Compound & Symmetry & Functional & Remark & Result \\
\hline
Fe₃Ga₂Ge₄ & Cmcm, no. 63 & SevenNet-0 (machine-learned potential) & doubtful: it relaxed to a cell whose proportions differ from the given one's by over 8% & max. Γ phonon freq. (computed cell) 241.1 cm-1 \\
Sr3ZnTaNbO9 & P3m1 & MACE-MPA-0+D3(BJ) (machine-learned potential) & - & max. Γ phonon freq. (computed cell) 837.5 cm-1 \\
Na₃AuCo₄O₈ & Imm2, no. 44 & PET-OMAD-S (machine-learned potential) & - & max. Γ phonon freq. (computed cell) 629.8 cm-1 \\
YRhZn₂Cd₂ & Imm2, no. 44 & r²SCAN & - & max. Γ phonon freq. (computed cell) 277.9 cm-1 \\
Sr2HfTiO6 & I4/m & GGA-PBEsol & - & max. Γ phonon freq. (computed cell) 822.4 cm-1 \\
Sr2TiSnO6 & Fm-3m & SevenNet-l3i5 (machine-learned potential) & - & max. Γ phonon freq. (computed cell) 802.0 cm-1 \\
MgTl2SiTeSe3 & Cm & PET-OMat-S (machine-learned potential) & - & max. Γ phonon freq. (computed cell) 393.4 cm-1; excess enthalpy over a mechanical mixture of I4̄2m MgTl₂SiTe₄ and I4̄2m MgTl₂SiSe₄ 1.311 meV/atom \\
TaNbAu & Ima2, no. 46 & MACE-MPA-0 (machine-learned potential) & - & max. Γ phonon freq. (computed cell) 186.7 cm-1; excess enthalpy over a mechanical mixture of I4/mcm Nb₂Au and I4/mcm Ta₂Au -1.055 meV/atom \\
La₇Ac & Fm3̄m, no. 225 & GGA-PBEsol & - & max. Γ phonon freq. (computed cell) 97.65 cm-1; ΔE_mix vs. Fm3̄m Ac and Fm3̄m La 5.222 meV/atom; Poisson's ratio (Hill) 0.195; longitudinal sound velocity vl (polycrystalline) 2.820 km/s; vt (polycrystal) 1.736 km/s; Debye temperature from elastic constants 174.8 K \\
K₂PdZnCdCl₈ & Cm, no. 8 & GGA-PBEsol & - & max. Γ phonon freq. (computed cell) 357.9 cm-1 \\
Zn₆GeO₈ & Fm3̄m, no. 225 & GGA-PBEsol & - & max. Γ phonon freq. (computed cell) 581.5 cm-1; Poisson's ratio (Hill) 0.333; longitudinal sound velocity vl (polycrystalline) 6.232 km/s; vt (polycrystal) 3.116 km/s; Debye temperature from elastic constants 478.7 K \\
Ba₃SrCa₄Bi₄S₂ & Amm2, no. 38 & PET-OMAD-S (machine-learned potential) & - & max. Γ phonon freq. (computed cell) 376.1 cm-1; excess enthalpy over a mechanical mixture of I4/mmm Sr₂Ca₂Bi₂S and I4/mmm Ba₂Ca₂Bi₂S 2.026 meV/atom \\